{"compound": "post-perovskite calcium iridate", "system": "under an applied pressure of 4 GPa", "method": "PBE", "remark": "doubtful", "D(E) averaged from about 0.2 eV below to about 0.2 eV above EF [states/eV per atom]": 0.562, "maximum local spin moment [μB]": 0.354}
{"compound": "SnZrCaPbO₆", "space_group": "F-43m", "method": "PBEsol", "calculated electronic band gap [eV]": 3.21}
{"compound": "ordered In₀.₆Ga₀.₄Sb", "space_group": "R3m", "method": "MACE-MPA-0 (machine-learned potential)", "average volume per atom [Å³/atom]": 33.6}
{"compound": "Ti₂HfBa₃O₉", "space_group": "Pmm2", "system": "biaxially strained by +1.2% in the (100) plane", "method": "PBE", "average volume per atom [Å³/atom]": 14.1}
{"compound": "AlB₃N₂P₂", "space_group": "P3m1", "system": "under an applied pressure of 1 GPa", "method": "r2SCAN+rVV10", "D(E) averaged from about 0.2 eV below to about 0.2 eV above EF [states/eV per atom]": 0.152}
{"compound": "ferroelectric lithium tantalate", "space_group": "R3c", "system": "(0001)-plane biaxial strain: +3.6%, cell clamped out of plane", "method": "PBE", "effective mass of electrons [m₀]": 1.04}
{"compound": "Ge₇C", "space_group": "C2/m", "system": "biaxially strained by +2.25% in the (001) plane", "method": "optB88-vdW", "calculated electronic band gap [eV]": 0.00}
{"compound": "VTiC₂", "space_group": "P4/mmm", "method": "LDA", "formation energy [eV atom⁻¹]": -0.71}